Computed values

Compound & Symmetry & Theory & Formation energy per atom [eV atom⁻¹] \\
\hline
HgO$_6$PbTi$_2$ & C2/c & DFT (r2SCAN) & -2.29 \\
AlCr$_3$Na$_4$O$_8$ & R$\bar{3}$m & r²SCAN+U & -2.42 \\
CoO$_6$PtSr$_2$ & P$\bar{1}$ & r²SCAN+U & -1.85 \\
CaN$_2$SrZn & I4mm & DFT (r2SCAN) & -0.76 \\
BaPt2As & I-42d & r²SCAN+rVV10 & -0.83 \\
FeNiRh6 & P4/mmm & DFT (r2SCAN) & -0.03 \\
Cu$_5$PtZn$_4$ & C2/m & DFT (r2SCAN) & -0.19 \\
AgAl$_4$ & Immm & DFT (r2SCAN) & 0.03 \\